Compound; Symmetry; Case; Theory; Remark; Result
Mo(110) (clean surface); -; "B atom (in BH2; bonded to 2 H, and to 4 Mo of the surface) of the adsorbed product of the step BH3 → BH2* + H*, surface coverage 0.89 nm⁻²"; r2SCAN ΔSCF on r2SCAN+rVV10 geometries; "its lab check passed, but had no case like this; the product may have lower forms"; B 1s core-level binding energy relative to E_F (calibrated against one experimental peak) 188.09 eV
Al1 Zr3; Pm3̄m; Al excess of 0.2 at.%; RPBE + transition-state theory with r2SCAN vibrations; "the same calculation in r2SCAN missed its lab check on diffusion in compounds; leaves out a mechanism that could be faster; a lower path may exist"; "diffusion activation energy Q of Al for net transport, not tracer diffusion, at 300 °C 2.62 eV; lg D of Al at 100 °C, mass-transport diffusivity rather than tracer diffusivity, D in cm² s⁻¹ -39.1; lg D of Al at 300 °C, mass-transport diffusivity rather than tracer diffusivity, D in cm² s⁻¹ -26.7; lg D of Al at 400 °C, mass-transport diffusivity rather than tracer diffusivity, D in cm² s⁻¹ -23.3"
a Si vacancy near the interface of SiO2 on Si(110); -; 4.7 Å into the Si from interface 1, at a site bonded to 4 Si; HISS; "one site in one model; one charge is only metastable; a nearby site is lower; a lower state of another sort isn't counted; the same calculation in HSE06 missed its lab check"; trap energy E_T − E_V for the +2/+1 transition, referenced to the Si valence band -0.12 eV
the gas-phase reaction CH3C(CH2)OH → CH2CCH2 + H2O; -; -; RPBE//PBE0-D3(BJ); not checked against measurements; 298 K enthalpy of reaction 93.4 kJ/mol
non-crystalline SiBCN with 8 atom % H (represented by Si₂₈B₂₄N₅₄C₈H₁₀); -; reaction B-C + NH3 → B-NH2 + H-C of one molecule with one B-C bond, attack on B (linked to 2 N, 1 C) with C leaving (linked to 2 B, 2 Si, at 108°/113°/114° to the breaking bond), for one representative linkage of 1.57 Å; r2SCAN on r2SCAN+rVV10 geometries; "not checked against measurements; the glass is a bond-switching model; this glass's gap and easiest reactions may be those of defects"; E(pre-reaction complex) − E(empty glass) − E(free molecule) -0.01 eV
gaseous Cu(C2H4); -; name: (ethylene)copper; ωB97M-V//ωB97X-D3(BJ); -; "weight of Cu-centered 4s orbitals in the vertical-ionization hole orbital 87 %; weight of C-centered 2p orbitals in the vertical-ionization hole orbital 5 %; residual weight of the vertically ionized orbital after projecting out the occupied free-atom shells 6 %; r_rms of the orbital vacated on vertical ionisation 1.9 Å"
the reaction CH2C(CH2)CH2O* → CH2C(CH2)CHO* + H* on Ru(10-11); -; -; rev-vdW-DF2; "this method missed its lab check; the saddle is mainly another motion than the bond's breaking"; energy barrier for the surface reaction from the adsorbed initial state 0.43 eV
Al3 Os2; I4/mmm; (001) single crystal, transport along [100], fully diffuse surface scattering (p = 0); r2SCAN + a Boltzmann size-effect model; "not checked against measurements; its bulk resistivity comes from a calculation that missed its lab check"; "electrical resistivity at T = 295 K for a square cross-section interconnect line with 5 nm width 22.1 micro-ohm cm; electrical resistivity at T = 295 K for a square cross-section interconnect line with 10 nm width 16.2 micro-ohm cm; electrical resistivity at T = 295 K for a square cross-section interconnect line with 20 nm width 13.0 micro-ohm cm"
low-density amorphous structure of InGaZnO₄ at 5.53 grams per cubic centimetre; -; "O atom (neighbours In at 2.15 Å (which has 6 O), In at 2.22 Å (6 O), Zn at 2.26 Å (3 O), In at 2.45 Å (5 O), In at 2.46 Å (6 O); 2.69 Å from the defect) at an O vacancy holding one H (charge 0; as H on metal; the missing O was bonded to 1 In and 2 Zn; nearest metals Zn at 1.3 Å, Zn at 2.1 Å, In at 2.1 Å, Ga at 3.1 Å and Zn at 3.7 Å)"; LAK on r2SCAN geometries; "not checked against measurements; a learned potential made the glass; it may ionize in a larger cell; this form is never the stable one in HSE06"; "¹⁷O a_iso -143 MHz; ¹⁷O HFC tensor principal value of least magnitude -129 MHz; ¹⁷O hyperfine principal value (intermediate in magnitude) -129 MHz; principal ¹⁷O hyperfine coupling constant of largest magnitude -172 MHz"
monoclinic ZrO₂; P2₁/c; Os on the Zr site, μ_tot(q = -3) = 1 μB, μ_tot(q = -4) = 0 μB, q = -3 in a metastable atomic configuration; DD-r2SCAN; "one charge is never the lowest (negative U); the host also self-traps holes; such values missed their lab check"; FWHM at 0 K of the luminescence from hole capture by a centre of charge -4 0.52 eV
Nb-doped polar orthorhombic (Pca2_1) ZrO₂ with Nb on 12.5% of the cation sites and compensating vacancies on 3.12% of the cation sites; -; 0 GPa, Zr₂₇Nb₄O₆₄ quasirandom supercell, single configuration, single domain, 1-axis on the long axis, 3-axis on the polarization vector as defined from cubic fluorite; r2SCAN+rVV10; -; "frozen-ion piezoelectric constant e33 0.64 C/m2; internal-strain contribution to the piezoelectric constant e33 -2.81 C/m2; clamped-ion elastic stiffness constant c33 419 GPa"
the gas-phase reaction [GaMe2(OEt)]2 → 2 GaMe2(OEt); -; -; CCSD(T)//PBE0-D3(BJ); not checked against measurements; ΔH_298K of dissociation 197.0 kJ/mol
model Cu native oxide (Cu₂O(100), [μ-OH] = 5.6 nm⁻²) vs. model SiOCH (methylated a-SiO₂, [Si-CH₃] = 2.8 nm⁻², [OH] = 1.4 nm⁻²); -; "initial uptake of bis(ethylcyclopentadienyl)ruthenium after the inhibitor aniline (100 Pa; a full layer wherever it stays), partial pressure of the precursor: 10 Pa"; transition-state theory on optB88-vdW//r2SCAN+rVV10 (no better than guessing on published processes); "r2SCAN+rVV10 missed its lab check on sticking probabilities; first steps on ideal surfaces, not a film's selectivity; one patch of a glass that a learned potential made; the limits are for a further step that takes 1 s or no time; the slab may have a lower form; this approach missed its lab check on selectivity; uptake on SiOCH is rough; uptake on oxidised Cu is rough"; "lower limit of log10 of the uptake rate on oxidized Cu over that on SiOCH at 150 °C -21.9; log10 of the oxidized-Cu/SiOCH uptake rate ratio, upper limit, at 150 °C -18.2"
hexagonal GaN; -; Mo on the Ga site, charge +3, atom: N with 1 Mo at 1.87 Å and 3 Ga at 2.08 Å, 1.9 Å from the defect; PBEsol ΔSCF on r2SCAN geometries; "such values missed their lab check; less sure, as charge may have moved towards the hole"; change in nitrogen 1s binding energy from its perfect-crystal value 1.93 eV
amorphous Si2N2O; -; one H2O molecule, at one cell's lowest site, centred 2.23 Å from the nearest atom of the undisturbed glass, closest contact H to N 1.69 Å; PBE0-D3(BJ) on r2SCAN+rVV10 geometries; "not checked against measurements; a learned potential made the glass; for the intact gas, which may also react with the glass"; solution energy (relative to the free gas, negative if bound) -0.70 eV
O-site vacancy in amorphous quaternary In–Ga–Zn–O, In:Ga:Zn = 2:3:1; -; 174-atom model no. 7; HSE06 (relaxed in HSE06) + transition-state theory with r2SCAN prefactors; "a learned potential made the glass; not checked against measurements; a lower path may be missing"; "Arrhenius activation energy of the defect diffusivity (q = +2, 100–400 °C) 1.76 eV; log10 of the frequency factor D_0 for diffusion in cm²/s, charge +2, 100–400 °C -0.3"